First-principles data

compound  case  functional  remark  CBM depth below vacuum [eV]
Cl1 F4 Ge4 N1  two-dimensional crystal  GGA-PBEsol  doubtful  2.30